First-principles data

Q: What does r2SCAN give for a (130)-oriented surface of W3NiB3 [Cmcm]?
A: The adsorption energy of intact H2S (r²SCAN) is -1.30 eV.

Q: What does r2SCAN give for the (101) surface of La2Pt3GaSi4 [Ibam]?
A: The adsorption energy of intact H2S (r²SCAN) is -0.64 eV.